Computed values

When the band of the Si-H stretch of SiH bonded to two Ge and Si (one mode per cell) at the reacting site after the step Si2H6(g) → Si2H5* + H* (at the two atoms of one dimer (bare Si and bare Si)) on clean Si0.5Ge0.5(001)-2×1 (2.5 nm² cell) is calculated with GGA-PBEsol (remark: the product may have lower forms), the average length of the stretching bonds is 1.508 Å.